Simulation summary

Mn₄Al₃As₃TeSe₃ (space group Pmn2₁)
functional: r2SCAN+U
density: 4.19 g/cm³

Ca2Sn2Te3Se (space group P21/m)
functional: r2SCAN+rVV10
density: 5.29 g/cm³
energy above competing phases: 47 meV/atom
cohesive energy: 3.86 eV/atom